Computed values

At the HSE06-D3//r2SCAN+rVV10 level, the MoO2Cl2/GaAs(110) adsorption system with a bare substrate (molecular adsorption, coverage 0.74 nm⁻²) (remark: the same calculation in r2SCAN+rVV10 missed its lab check) shows an electronic adsorption energy ΔE_ads, exothermic negative of -1.61 eV. At the optB88-vdW//rev-vdW-DF2 level, the reaction Al(Cp)* → Al* + (Cp)* on Al/Ir-terminated IrAl(110) (remark: this method puts whole depositions too far uphill) shows a reaction energy E_rxn, non-interacting separate adsorbates of 0.60 eV.